[r2SCAN meta-GGA] Sc5MoN6 in C2/m, F substituting for N (site 2 of 2), 1 in 18: DOS within ~0.4 eV of E_F = 0.325 states/eV per atom
[BEEF-vdW] La₂IrAgZn in P-1, no. 2, neutral zinc-on-lanthanum antisite defect (ZnLa) (3-fold site), 30-atom supercell: DOS within ~0.4 eV of E_F = 0.667 states/eV per atom
[r2SCAN meta-GGA] LaN₂ in I4/mmm, no. 139: DOS within ~0.4 eV of E_F = 0.569 states/eV per atom
[r²SCAN+SOC] WMoSTe₃ in Pm, no. 6, neutral vacant sulfur site (VS) (next to 2 Mo and 1 W), 24-atom supercell: DOS within ~0.4 eV of E_F = 0.345 states/eV per atom